Calculated properties

quartz (silicon(IV) oxide) (space group #154), (0001)-oriented surface, 9.2 Å film; HSE06; ionisation energy 9.6 eV; vs measured: SiO2 (amorphous): ionisation energy = 9.4 eV